DFT results

amorphous InGaZnO4 of low density (5.53 g/cm³), In atom (bonded to 5 O at 2.06 to 2.32 Å), defect-free, quenched sample 5 by r²SCAN with semicore states (remark: such values missed their lab check, which had only other elements; a learned potential made the glass) => C_Q(¹¹⁵In) 262 MHz